Computed values

low quartz (SiO$_{2}$), silver-for-silicon substitution, net spin 0 μB at charge -1 and 1 μB at charge -2 by DD-r2SCAN (remark: a lower electronic state was found; such values missed their lab check) → relaxation energy (charge -1, from the geometry of charge -2) 1.46 eV, relaxation energy (charge -2, from the geometry of charge -1) 1.80 eV
ordered Hf$_{0.5}$Zr$_{0.5}$O$_{2}$ (space group Pc), scandium-for-hafnium substitution, net spin 1 μB at charge 0 and 0 μB at charge -1 by DD-r2SCAN (remark: the same atoms are lower as another defect; from an extrapolated curve; such values missed their lab check) → relaxation energy (charge 0, from the geometry of charge -1) 1.20 eV, Huang Rhys factor (charge 0, from the geometry of charge -1) 32
rutile GeO2 (space group P42/mnm), Au on Ge's site, net spin 1 μB at charge 0 and 2 μB at charge -1 by r2SCAN meta-GGA (remark: such values missed their lab check) → relaxation energy (charge 0, from the geometry of charge -1) 0.99 eV, Huang Rhys factor (charge 0, from the geometry of charge -1) 14, effective phonon energy (charge 0, along the 0/-1 configuration coordinate) 66 meV, relaxation energy (charge -1, from the geometry of charge 0) 1.09 eV, Huang Rhys factor (charge -1, from the geometry of charge 0) 16, effective phonon energy (charge -1, along the 0/-1 configuration coordinate) 64 meV
wurtzite ZnO, technetium-for-zinc substitution, net spin 2 μB at charge +3 and 1 μB at charge +2 by HISS (remark: the spin is unsure; such values missed their lab check) → relaxation energy (charge +3, from the geometry of charge +2) 0.93 eV, Huang Rhys factor (charge +3, from the geometry of charge +2) 22, effective phonon energy (charge +3, along the +3/+2 configuration coordinate) 39 meV, relaxation energy (charge +2, from the geometry of charge +3) 0.98 eV, Huang Rhys factor (charge +2, from the geometry of charge +3) 23, effective phonon energy (charge +2, along the +3/+2 configuration coordinate) 39 meV
c-Si, pair made of substitutional carbon and substitutional carbon, net spin 1 μB at charge -1 and 0 μB at charge -2 by r2SCAN meta-GGA (remark: the pair isn't bound at some charges; such values missed their lab check) → relaxation energy (charge -1, from the geometry of charge -2) 0.08 eV, Huang Rhys factor (charge -1, from the geometry of charge -2) 2.5, effective phonon energy (charge -1, along the -1/-2 configuration coordinate) 33 meV, relaxation energy (charge -2, from the geometry of charge -1) 0.09 eV, Huang Rhys factor (charge -2, from the geometry of charge -1) 2.6, effective phonon energy (charge -2, along the -1/-2 configuration coordinate) 35 meV
baddeleyite-type HfO$_{2}$, pair made of a calcium-for-hafnium substitution and the hydrogen interstitial, net spin 1 μB at charge 0 and 0 μB at charge -1 by DD-r2SCAN (remark: one charge is never the lowest (negative U); from an extrapolated curve; such values missed their lab check) → relaxation energy (charge 0, from the geometry of charge -1) 1.21 eV, Huang Rhys factor (charge 0, from the geometry of charge -1) 38
corundum (Al$_{2}$O$_{3}$), pair made of a magnesium-for-aluminum substitution and the hydrogen interstitial, net spin 2 μB at charge +2 and 1 μB at charge +1 by HSE06 hybrid DFT (remark: it has rearranged away from the named sites; one charge is never the lowest (negative U); from an extrapolated curve; such values missed their lab check) → relaxation energy (charge +2, from the geometry of charge +1) 1.24 eV, Huang Rhys factor (charge +2, from the geometry of charge +1) 19
bixbyite In$_{2}$O$_{3}$, magnesium-for-indium substitution, on the In site with 6 O neighbours at a mean 2.19 Å, net spin 1 μB at charge 0 and 0 μB at charge -1, in a metastable form at charge -1 by DD-r2SCAN (remark: the same atoms are lower as another defect; from an extrapolated curve; such values missed their lab check) → relaxation energy (charge 0, from the geometry of charge -1) 1.03 eV, Huang Rhys factor (charge 0, from the geometry of charge -1) 31
baddeleyite (ZrO$_{2}$), palladium-for-zirconium substitution, net spin 1 μB at charge -3 and 0 μB at charge -4 by DD-r2SCAN (remark: it has rearranged away from the named sites; a lower electronic state was found; such values missed their lab check) → relaxation energy (charge -3, from the geometry of charge -4) 1.95 eV, relaxation energy (charge -4, from the geometry of charge -3) 1.76 eV
4H-SiC, pair made of a chlorine-for-carbon substitution and the hydrogen interstitial, on the hexagonal site of C, net spin 1 μB at charge +1 and 0 μB at charge 0, in a metastable form at charge +1 by DD-r2SCAN (remark: such values missed their lab check) → relaxation energy (charge +1, from the geometry of charge 0) 0.52 eV, Huang Rhys factor (charge +1, from the geometry of charge 0) 8.1, effective phonon energy (charge +1, along the +1/0 configuration coordinate) 59 meV, relaxation energy (charge 0, from the geometry of charge +1) 0.37 eV, Huang Rhys factor (charge 0, from the geometry of charge +1) 5.5, effective phonon energy (charge 0, along the +1/0 configuration coordinate) 58 meV
wurtzite GaN (space group P63mc), Be on Ga's site next to F on N's site, net spin 1 μB at charge 0 and 0 μB at charge -1 by HSE06 hybrid DFT (remark: one charge is never the lowest (negative U); such values missed their lab check) → relaxation energy (charge 0, from the geometry of charge -1) 1.13 eV, Huang Rhys factor (charge 0, from the geometry of charge -1) 44, effective phonon energy (charge 0, along the 0/-1 configuration coordinate) 23 meV, relaxation energy (charge -1, from the geometry of charge 0) 0.98 eV, Huang Rhys factor (charge -1, from the geometry of charge 0) 31, effective phonon energy (charge -1, along the 0/-1 configuration coordinate) 28 meV
wurtzite AlN (space group P6$_{3}$mc), chlorine-for-nitrogen substitution, net spin 1 μB at charge +1 and 0 μB at charge 0, in a metastable form at charge 0 by HISS (remark: such values missed their lab check) → relaxation energy (charge +1, from the geometry of charge 0) 1.29 eV, Huang Rhys factor (charge +1, from the geometry of charge 0) 19, effective phonon energy (charge +1, along the +1/0 configuration coordinate) 62 meV, relaxation energy (charge 0, from the geometry of charge +1) 1.08 eV, Huang Rhys factor (charge 0, from the geometry of charge +1) 15, effective phonon energy (charge 0, along the +1/0 configuration coordinate) 65 meV
hexagonal La$_{2}$O$_{3}$ (space group P-3m1), cobalt-for-lanthanum substitution, net spin 5 μB at charge +1 and 4 μB at charge 0 by HISS (remark: such values missed their lab check) → relaxation energy (charge +1, from the geometry of charge 0) 1.14 eV, Huang Rhys factor (charge +1, from the geometry of charge 0) 28, effective phonon energy (charge +1, along the +1/0 configuration coordinate) 35 meV, relaxation energy (charge 0, from the geometry of charge +1) 1.20 eV, Huang Rhys factor (charge 0, from the geometry of charge +1) 31, effective phonon energy (charge 0, along the +1/0 configuration coordinate) 34 meV